Calculated properties

When wurtzite AlN with O on 6.25% of the anion sites and compensating vacancies on 2.08% of the cation sites ((0001) film at +3% biaxial strain, Al47N45O3 cell, single domain) is calculated with r2SCAN+rVV10 (remark: this method missed its lab check), the d$_{33}$,eff of a clamped film along the film normal is 7.75 pm/V.